Simulation summary

[DD-RSH-CAM with spin-orbit coupling] MgGa2SiP4 in I-42m: computed excess of the least direct gap over the band gap by DD-RSH-CAM = 0.00 eV
[DD-RSH-CAM with spin-orbit coupling] rock-salt MgSe: computed excess of the least direct gap over the band gap by DD-RSH-CAM = 0.94 eV
[DD-RSH-CAM] AlPO4 in Fmmm: computed excess of the least direct gap over the band gap by DD-RSH-CAM = 0.01 eV
[DD-RSH-CAM] MgSiO3 in Fmmm: computed excess of the least direct gap over the band gap by DD-RSH-CAM = 0.21 eV